At the HSE06 hybrid DFT level, Zr<sub>2</sub>WReS<sub>8</sub> (space group Pmm2) shows a calculated bandgap of 0.00 eV.
At the DFT (PBEsol) level, W<sub>2</sub>IrPtNi<sub>2</sub> (space group P4mm) shows a calculated bandgap of 0.00 eV.
According to HISS, Nb5O2 (space group I4/mmm) has a calculated bandgap of 0.00 eV.
According to DFT (PBEsol), HfTa<sub>2</sub>Si<sub>2</sub>C<sub>5</sub> (space group R3m) has a calculated bandgap of 0.00 eV.
According to HISS+SOC, LaIrAg (space group Imma) has a calculated bandgap of 0.00 eV.
According to evGW0@r2SCAN, 8H-SiC (space group P63mc) (+3.6% shear strain between [11-20] and [1-100]) has a calculated bandgap of 2.32 eV. When unstrained SiC (8H, P63mc) is measured, the band gap is 2.86 eV (indirect, exciton gap).
According to HSE06 hybrid DFT, IrPb (space group Cmcm) has a calculated bandgap of 0.00 eV.
According to HSE06+D3, C<sub>6</sub>H<sub>11</sub>NO<sub>2</sub> (space group Pna2<sub>1</sub>) (under an applied pressure of 2 GPa) has a calculated bandgap of 6.54 eV.
According to MS-B86bl, Ga<sub>2</sub>Al<sub>2</sub>NP<sub>3</sub> (space group P3m1) has a calculated bandgap of 0.44 eV.
According to r2SCAN meta-GGA, TiGa<sub>3</sub> (space group Pm-3m) (with the lattice vectors of TiAl<sub>3</sub>) has a calculated bandgap of 0.00 eV. Experiment gives unstrained TiGa3 (tetragonal, I4/mmm) a band gap of 0 eV (a metal, no gap).
According to HISS, V<sub>5</sub>Mo<sub>4</sub> (space group P-3m1) (with the lattice vectors of Nb<sub>5</sub>Mo<sub>4</sub>) has a calculated bandgap of 0.00 eV.
According to vdW-DF2, GaIn<sub>4</sub>As<sub>2</sub>Sb<sub>3</sub> (space group I-4m2) (uniaxially strained by +3% along [100]) has a calculated bandgap of 0.00 eV.